Formula, Space group, Case, Method, Result
Ni3Fe, P4/mmm, "(110) surface, 7.0 Å film", r²SCAN, WF 4.69 eV
Pt7Ni2, P-31m, "Au substituting for Ni, 1 in 6", PBEsol+DMFT, largest screened d-shell local moment in the paramagnetic phase 0.606 μ_B; max. d-shell μ_inst 1.075 μ_B